DFT results

With r2SCAN, we obtain for MgZrSc5Sn (space group Amm2, orthorhombic) a mean distance from Sc to its 12 nearest neighbours of 3.205 Å.